Simulation summary

cerium(IV) oxide (space group Fm$\bar{3}$m, no. 225), CaF2-type, under uniaxial tensile stress along [100] | HSE06 on r2SCAN geometries (remark: past the first instability in r2SCAN; on a coarse k-mesh that may miss the band edges) | E$_{g}$ at the highest stress reached with r2SCAN 0.44 eV
hafnium(IV) sulfide (space group P$\bar{3}$m1, no. 164), cleavage along the (0001) plane, 1T, cut between planes spaced 3.00 Å apart, S on both fracture faces | r2SCAN+rVV10 (remark: on a k-mesh that may miss the band edges) | computed band gap at a rigid opening of 1.05 Å 1.50 eV | computed band gap at a rigid opening of 1.4 Å 1.51 eV | computed band gap at a rigid opening of 1.9 Å 1.52 eV | computed band gap at a rigid opening of 2.6 Å 1.53 eV | computed band gap at a rigid opening of 3.6 Å 1.53 eV
bismuth oxyselenide (space group I4/mmm, no. 139), cleavage along the (001) plane, anti-ThCr2Si2-type structure, cut between atomic planes 1.81 Å apart, with Se outermost on one side and Bi on the other | r²SCAN (remark: on a k-mesh that may miss the band edges) | computed band gap at a rigid opening of 0.15 Å 0.64 eV | computed band gap at a rigid opening of 0.3 Å 0.42 eV | computed band gap at a rigid opening of 0.45 Å 0.19 eV | computed band gap at a rigid opening of 0.6 Å 0.00 eV | computed band gap at a rigid opening of 0.8 Å 0.00 eV | computed band gap at a rigid opening of 0.91 Å 0.00 eV
germanium(II) telluride (space group R3m, no. 160), polar rhombohedral structure, shear on the (01$\bar{1}$$\bar{1}$) plane along [10$\bar{1}$1], other stress components relaxed | HSE06 on r2SCAN geometries (remark: on a coarse k-mesh that may miss the band edges) | E$_{g}$ at the highest stress reached with r2SCAN 1.01 eV
indium monophosphide (space group F$\bar{4}$3m, no. 216), (110) cleavage through a layer of interstitial H, H sheet, 2.03 per nm² or 1 per 2 primitive cells of the plane, charge-balanced cell, separation between atomic planes 2.09 Å apart, outermost atoms In and P on either side | r²SCAN (remark: on a k-mesh that may miss the band edges) | computed band gap at a rigid opening of 0.25 Å 0.00 eV | computed band gap at a rigid opening of 0.45 Å 0.00 eV | computed band gap at a rigid opening of 0.61 Å 0.00 eV | computed band gap at a rigid opening of 0.65 Å 0.00 eV | computed band gap at a rigid opening of 0.9 Å 0.00 eV | computed band gap at a rigid opening of 1.4 Å 0.00 eV
BAs (space group F-43m), in hydrostatic tension | HSE06 on r2SCAN geometries (remark: on a coarse k-mesh that may miss the band edges) | E$_{g}$ at the highest stress reached with r2SCAN 0.51 eV
aluminium nitride (space group P6$_{3}$mc, no. 186), (10$\bar{1}$0) cleavage through a layer of interstitial Fe, wurtzite phase, Fe areal density 1.62 nm⁻², i.e. 1 per 4 in-plane primitive cells, no net charge, cleavage between atomic layers separated by 1.79 Å, mixed Al/N termination on each side | r²SCAN (remark: on a k-mesh that may miss the band edges) | computed band gap at a rigid opening of 0.25 Å 1.49 eV | computed band gap at a rigid opening of 0.45 Å 1.30 eV | computed band gap at a rigid opening of 0.65 Å 1.13 eV | computed band gap at a rigid opening of 0.9 Å 0.94 eV | computed band gap at a rigid opening of 1.4 Å 0.68 eV | computed band gap at a rigid opening of 2.2 Å 0.35 eV
gallium(III) antimonide (space group F$\bar{4}$3m, no. 216), under uniaxial tension along [221], all other stress components relaxed | r²SCAN (remark: on a k-mesh that may miss the band edges) | computed bandgap under a tensile strain of 0% 0.38 eV | computed bandgap under a tensile strain of 1% 0.30 eV | computed bandgap under a tensile strain of 2.5% 0.20 eV | computed bandgap under a tensile strain of 5% 0.14 eV | computed bandgap under a tensile strain of 7.5% 0.05 eV | computed bandgap under a tensile strain of 10% 0.00 eV